First-principles data

crystal	case	functional	E<sub>kin</sub> of the PKA at 25.74 fs [eV]	E<sub>kin</sub> of the PKA at 38.83 fs [eV]	E<sub>kin</sub> of the PKA at 58.23 fs [eV]	E<sub>kin</sub> of the PKA at 86.62 fs [eV]	E<sub>kin</sub> of the PKA at 129.82 fs [eV]	E<sub>kin</sub> of the PKA at 194.93 fs [eV]
BN	recoiling N atom, hexagonal BN structure, bonded to 3 B, 192-atom cell at 0 K, at r2SCAN+rVV10's lattice, kicked about 3° off [-1010], 3° from pointing at a bonded neighbour, on a line that passes 0.1 Å from the B atom 1.4 Å ahead, one trajectory after a recoil of 88.7 eV	r2SCAN molecular dynamics	3.99	0.68	0.67	1.04	0.32	0.34